Compound & Space group & Case & Theory & Remark & Result \\
\hline
η-Hf$_{3}$N$_{2}$ & R$\bar{3}$m, rhombohedral & - & r²SCAN+rVV10 & - & bulk modulus 227 GPa \\
bct In(101)/cubic ZnGa$_{2}$O$_{4}$(111) junction & - & - & r²SCAN+rVV10 & this method failed a lab check: work of separation & work of separation W$_{sep}$ 2.08 J m-2 \\
Zr$_{0.6}$Si$_{0.4}$O$_{2}$/4H-SiC interface & - & - & r²SCAN with hybrid band edges & a learned potential made the glass & valence band offset ΔE$_{v}$ (positive if lower in Zr$_{0.6}$Si$_{0.4}$O$_{2}$) 2.57 eV \\
P-3m1 TiTe2(0001) on P-3m1 MgO2H2(0001) & - & - & r²SCAN+rVV10 & this method failed a lab check: work of separation & work of separation W$_{sep}$ 0.260 J m-2 \\
CsCl-type VTc(110)/tetragonal GeO$_{2}$(100) junction & - & - & r²SCAN+rVV10 & this method failed a lab check: work of separation & work of separation W$_{sep}$ 4.15 J m-2 \\
amorphous Mg2Ta2O7 on 4H-SiC & - & - & dielectric-dependent PBE0 & a learned potential made the glass & computed gate dielectric bandgap 6.29 eV \\
cubic HfN(100)/tetragonal AlInP$_{2}$(112) [zincblende (110)] junction & - & - & r²SCAN+rVV10 & - & shortest film–substrate distance 2.57 Å; interface dipole (ID) -2.84 eV \\
B$_{2}$CoHoNi$_{2}$(221) & Cmmm, orthorhombic & no spin & DFT-LDA & - & work function 4.20 eV \\
Im-3m Cr(100) on Fm-3m SrS(100) & - & - & r²SCAN+rVV10 & this method failed a lab check: work of separation & work of separation W$_{sep}$ 0.629 J m-2 \\
BeTe(001) contacted by YSi & - & - & r²SCAN & - & interface energy E$_{int}$ -0.103 J m-2 \\
MgWO$_{4}$($\bar{1}$11) with a Mo(110) overlayer & - & - & r²SCAN+rVV10 & - & interface spacing 1.68 Å \\
In$_{0.25}$Ga$_{0.75}$As$_{0.3125}$Sb$_{0.6875}$/In$_{0.125}$Al$_{0.75}$Ga$_{0.125}$As$_{0.1875}$Sb$_{0.8125}$ heterostructure, pseudomorphic on InAs(001) & - & - & HSE06 + SOC & - & conduction band offset ΔE$_{c}$ (positive if lower in In$_{0.25}$Ga$_{0.75}$As$_{0.3125}$Sb$_{0.6875}$) 0.816 eV; valence band offset ΔE$_{v}$ (positive if lower in In$_{0.125}$Al$_{0.75}$Ga$_{0.125}$As$_{0.1875}$Sb$_{0.8125}$) 0.276 eV; computed band gap E$_{g}$ of In$_{0.25}$Ga$_{0.75}$As$_{0.3125}$Sb$_{0.6875}$ 0.336 eV; computed band gap E$_{g}$ of In$_{0.125}$Al$_{0.75}$Ga$_{0.125}$As$_{0.1875}$Sb$_{0.8125}$ 1.43 eV \\